Calculated properties

N3Sc2Y (space group P4/mmm) ((100) plane strained biaxially by +1.5%) was studied in GGA-PBEsol, where its volume equals 12.5 Å³ per atom.